Calculated properties

Within DFT-r2SCAN, La2Fe4AlSi3 [Amm2] (non-spin-polarized) is found to have a volume of 16.7 Å³/atom.
Within r²SCAN+rVV10, AuSnF3 [P-1] is found to have a formation energy of -2.04 eV/atom.
Within DFT-r2SCAN, Fe3Ni2Cu3 [P4/mmm] (remark: the magnetic order is undecided) is found to have a net magnetic moment of 1.26 μB/atom.
Co2Rh (01-12) [P-3m1] was studied in r²SCAN+rVV10, where its surface energy equals 2.56 J/m2.